First-principles data

Formula	Symmetry	System	Method	Remark	Result
ThZr5C3N3	P21/m	(001) surface	r²SCAN	-	work function 1.8 eV
Mo7Ta2S2	No. 139	-	r²SCAN+rVV10	-	density 10.28 g/cm³; energy above competing phases 113 meV/atom; cohesive energy 6.20 eV/atom; states at Fermi level 0.53 per eV per atom
GaTi2GeC	No. 62	-	r²SCAN	-	volume 15 Å³ per atom
PdCu6	R-3m	-	r²SCAN	-	formation energy 0.0 eV per atom
TaBiKCs4O3	No. 36	-	a learned potential, on slabs that it relaxed and DFT didn't	-	mean surface energy of the equilibrium shape, from slabs that a learned potential relaxed and DFT didn't 0.20 J/m²; share of the equilibrium shape on its main form of face, from slabs that a learned potential relaxed and DFT didn't 44 %; flatness of the equilibrium shape, from slabs that a learned potential relaxed and DFT didn't 1.09; elongation of the equilibrium shape, from slabs that a learned potential relaxed and DFT didn't 1.19; sphericity of the equilibrium shape, from slabs that a learned potential relaxed and DFT didn't 0.92
W4Zr3Hf3N6S8Br4F2	No. 143	-	HSE06	-	calculated band gap 1.9 eV
AlLiSi2As4	No. 82	-	an optimally tuned hybrid (PBE-based)	-	tuned share of exact exchange at short range 28.0 %; spread of the Wannier function that it's tuned on 3.16 Å²
GaIn3O6	No. 33	-	the study of doping limits (r²SCAN, against HSE06's band edges)	-	p-type doping limit above the valence-band top 1.59 eV; n-type doping limit below the conduction-band bottom -1.65 eV
Bi2Si2O7	No. 12	H at an interstitial site	the study of a defect (r²SCAN, against HSE06's band edges)	-	defect's formation energy in mid-gap, under the growth that favours it 0.22 eV
ZrCuKTeSe2	No. 11	-	r²SCAN	another defect is cheaper	energy of the cheapest swap of two unlike atoms 2.09 eV
Ir4Ti3Hf (1 0 1)	No. 139	sites: 2	RPA, on RPBE's structures	-	adsorption energy of CO in the RPA -1.26 eV
Ga5Pt3	No. 87	-	r²SCAN	-	density 11.63 g/cm³; energy above competing phases 48 meV/atom; cohesive energy 4.51 eV/atom; states at Fermi level 0.34 per eV per atom
Pt6La4O19	No. 201	-	r²SCAN	-	formation energy -1.7 eV per atom
Mg19GeSe6S14	No. 87	-	r²SCAN+rVV10	-	shear modulus 54 GPa; Young's modulus 131 GPa
TaNb2Au	P4/nmm	(001) surface	r²SCAN	-	adsorption energy of whole H2O in r2SCAN -0.33 eV
Ni2Co2Fe (1 1 5)	No. 115	-	RPBE	-	adsorption energy of O by RPBE -0.14 eV